{"compound": "Co2 Nb8 Rh1 Sb4", "space_group": "I-42m", "method": "DFT-r2SCAN", "sizes of spin moments (with spin-orbit coupling, Co) [μB]": 1.05}
{"compound": "Cs3(B12H12)Br", "space_group": "R-3m", "method": "DFT-r2SCAN", "gap slope with pressure [meV/GPa]": 126, "calculated gap slope with log volume [eV]": -1.87, "calculated least direct gap slope with log volume [eV]": -2.05, "hydrostatic bulk modulus [GPa]": 14.9}
{"compound": "Rb2 Tb1 Te4 Tm1", "space_group": "P2/m", "method": "r2SCAN+rVV10", "hole mass (along a) [m_e]": 0.37, "hole mass (along b) [m_e]": 0.37, "hole mass (normal to the ab plane) [m_e]": 2.6}
{"compound": "Al1 Hf1 Mg14", "space_group": "Amm2", "method": "DFT-r2SCAN", "field gradient Vzz (Hf) [×10²¹ V/m²]": 4.65, "field gradient's asymmetry (Hf)": 0.50, "quadrupole coupling size (Hf) [MHz]": 379, "highest NQR line (Hf) [MHz]": 79.1, "field gradient Vzz (Al) [×10²¹ V/m²]": -2.87, "field gradient's asymmetry (Al)": 0.06}
{"compound": "Ag1 Ce1 O8 Pa2", "space_group": "F222", "method": "r2SCAN shifted to the HSE06 gap", "calculated onset above band gap [eV]": 0.22, "onset of direct absorption at 10 per μm [eV]": 2.09, "efficiency of an ideal solar cell 0.5 μm thick by direct absorption [%]": 12.5}
{"compound": "MgHgS2", "space_group": "R3m", "method": "GW (G0W0@r2SCAN)", "calculated band gap [eV]": 1.93}
{"compound": "Ga2 Ir3 Ta1", "space_group": "P4/mmm", "method": "DFT-r2SCAN", "mean Bader basin volume (Ta) [Å³]": 12.9, "mean Bader basin volume (Ir) [Å³]": 18.2, "mean Bader basin volume (Ga) [Å³]": 9.6}
{"compound": "Cd1 F6 K2 Tl2", "space_group": "C2/m", "method": "DFT-r2SCAN", "distance to the next valence band [eV]": 0.42}